Q: What does r2SCAN on HSE06 geometries give for a P atom occupying an Al lattice site (P_Al) in wurtzite AlN [P6₃mc] (charge -1, spin 1/2, about Cs symmetry, nucleus: N with 1 P at 1.77 Å and 3 Al at 1.88 to 1.95 Å, 1.77 Å from the atom with the most spin, mean of 2 alike) (remark: this charge is never the stable one)?
A: The quadrupole coupling eQVzz/h of ¹⁴N is 1.93 MHz and the net spin on the atom (in its Voronoi cell) is 0.053 electrons.

Task: estimate the r2SCAN result for the C–vacancy complex (C_S–V_S) in 2H-MoS₂ [P6₃/mmc] (2H polytype, at the measured lattice, charge 0, atom: S with 3 Mo at 2.38 to 2.42 Å, 3.3 Å from the defect).
Answer: Bader charge of S (ground state) -0.62 e and change in the Bader charge of S (from the perfect crystal) 0.01 e